HSE06 + SOC predicts that the Al₀.₀₆₂₅Ga₀.₉₃₇₅As₀.₈₁₂₅P₀.₁₈₇₅/In₀.₃₇₅Al₀.₃₇₅Ga₀.₂₅P interface, pseudomorphic on GaAs(001) has a ΔEc (In₀.₃₇₅Al₀.₃₇₅Ga₀.₂₅P relative to Al₀.₀₆₂₅Ga₀.₉₃₇₅As₀.₈₁₂₅P₀.₁₈₇₅) of 0.032 eV, a ΔEv (Al₀.₀₆₂₅Ga₀.₉₃₇₅As₀.₈₁₂₅P₀.₁₈₇₅ relative to In₀.₃₇₅Al₀.₃₇₅Ga₀.₂₅P) of 0.551 eV, a calculated band gap Eg of Al₀.₀₆₂₅Ga₀.₉₃₇₅As₀.₈₁₂₅P₀.₁₈₇₅ of 1.525 eV and a calculated band gap Eg of In₀.₃₇₅Al₀.₃₇₅Ga₀.₂₅P of 2.108 eV.
r²SCAN+rVV10 gives Mg₃Nb₆O₁₁(011̄2) [P3̄m1] with a TiAl(001) [P4/mmm] overlayer (remark: this method failed a lab check: work of separation) a work of separation W_sep of 3.29 J/m².